GGA-PBE gives the (0001) facet of FeCo2 [P-3m1, no. 164] (18.2 Å slab) a density of states within about 0.2 eV of the Fermi energy of 1.139 states/eV per atom, a DOS spin polarization near EF of -67.73 % and a largest on-site spin moment of 2.447 μ_B.